I3NaPb (space group Pm-3m) | DFT (r2SCAN) | formation energy: -1.0 eV per atom
BEuPt4 (space group P6/mmm) | PBE+U | formation energy: -0.6 eV per atom
Mn2O6TiZr (space group R3) | DFT (LDA) (remark: not the ground state; doubtful: it includes the strain energy of another functional's geometry) | formation energy: -2.7 eV per atom
InNbO6Sr2 (space group P4/mmm) | DFT (r2SCAN) (remark: doubtful: it includes the strain energy of another functional's geometry) | formation energy: -2.8 eV per atom